- NaTl-type LiZn: DFT-PBEsol resistivity at 300 K of a square wire 8 nm wide 17.2 μΩ cm
- Nb3Re [P4/mmm]: DFT-PBEsol resistivity at 300 K of a square wire 8 nm wide 13.9 μΩ cm
- B1 Ca1 N1 Ni1 [P4/nmm]: DFT-PBEsol resistivity at 300 K of a square wire 8 nm wide 56.0 μΩ cm
- Cu2 P2 Zr1 [P-3m1]: DFT-PBEsol resistivity at 300 K of a square wire 8 nm wide 43.5 μΩ cm
- Lu2IrPd [Fm-3m]: DFT-PBEsol resistivity at 300 K of a square wire 8 nm wide 13.9 μΩ cm
- Ga1 Ir1 Li1 Pt1 [F-43m]: DFT-PBEsol resistivity at 300 K of a square wire 8 nm wide 14.1 μΩ cm
- Li1 Mg1 Pt2 [P-6m2]: DFT-PBEsol resistivity at 300 K of a square wire 8 nm wide 10.9 μΩ cm
- Cu2 Li1 P2 Y1 [P-3m1]: DFT-PBEsol resistivity at 300 K of a square wire 8 nm wide 92.6 μΩ cm